Computed values

When La2Au (Pnma) is calculated with r2SCAN+rVV10, the DOS within ~0.4 eV of E_F is 0.880 states/eV per atom.